Computed values

Compound	Space group	Case	Method	Magnetization M [μB/atom]
trigonal VMoS$_2$Se$_2$	P3m1	+1.5% biaxial strain in the (0001) plane	optB88-vdW	0.13
rhombohedral MnTi$_2$SnO$_6$	R3	+0.5% biaxial strain in the (0001) plane	PBEsol	0.50